At the RPBE on rescaled r2SCAN geometries level, P trapped at a vacancy of C in TaC (Fm-3m) (remark: not checked against measurements; the small cell strains the interstitial, raising its energy) shows a log₁₀(N_vac/N_host) for a trapped P fraction of 0.5 at T = 100 °C of -68.1, a log₁₀(N_vac/N_host) for a trapped P fraction of 0.5 at T = 400 °C of -37.2 and a log₁₀(N_vac/N_host) for a trapped P fraction of 0.5 at T = 800 °C of -23.0.
At the r2SCAN+rVV10 on rescaled r2SCAN geometries level, P bound to the Si vacancy in titanium monosilicide (TiSi) (Pnma, no. 62) (remark: not checked against measurements) shows a log₁₀(N_vac/N_host) for a trapped P fraction of 0.5 at T = 100 °C of -88.1, a log₁₀(N_vac/N_host) for a trapped P fraction of 0.5 at T = 400 °C of -49.0 and a log₁₀(N_vac/N_host) for a trapped P fraction of 0.5 at T = 800 °C of -30.9.